DFT results

| Formula | Symmetry | Case | Method | Remark | Result |
|---|---|---|---|---|---|
| Ni3Sc2 | Cmce | - | OFR2 | - | volume 14.8 Å³ per atom |
| GeAsSe | Pnna | (001) in-plane biaxial strain of +2.25% | r²SCAN+D3(BJ) | - | calculated band gap 1.57 eV |
| InZnAuSe3 | Cm | - | SOGGA | without LO-TO splitting | highest zone-center phonon frequency 230 cm⁻¹ |
| Al4RuCr3 | P4/mmm | - | mBEEF | - | net magnetic moment 1.17 μB per atom |
| Rh2Al3In3 | Pmc21 | at 4 GPa | LDA | - | density of states within about 0.4 eV of the Fermi level 0.355 states/eV per atom |
| MnCdNa2Cl6 | R3 | - | DD-r²SCANH | - | net magnetic moment 0.50 μB per atom |
| Sn4AgCo2 | R-3m | - | PBEsol | without LO-TO splitting | highest zone-center phonon frequency 212 cm⁻¹ |
| TiNiCuAl | P-3m1 | - | HSE06 | - | formation energy -0.41 eV per atom |
| Ga2Cd | I4/mmm | - | HSE06 | doubtful: it relaxed to a cell whose proportions differ from the given one's by over 8% | density of states within about 0.2 eV of the Fermi level 0.344 states/eV per atom; mean Fermi velocity 12.17 10⁵ m/s; elastic constant C11 44.10 GPa; elastic constant C12 60.89 GPa; elastic constant C13 50.54 GPa; elastic constant C33 41.20 GPa |
| GaB2N2P | P3m1 | - | PET-OMAD-S (machine-learned potential) | without LO-TO splitting | highest zone-center phonon frequency 1100 cm⁻¹ |
| PtCoAs | F-43m | - | MS-B86bl | - | formation energy -0.15 eV per atom |
| orthorhombic SiS2 | - | - | rev-vdW-DF2 | doubtful: it relaxed to a cell whose proportions differ from the given one's by over 8% | onset of strong absorption (10 per μm) 3.903 eV; reflectance at 589 nm 16.99 %; refractive index at 589 nm 2.403; extinction coefficient at 589 nm 0.000; refractive index at 193 nm 3.000; extinction coefficient at 193 nm 1.485 |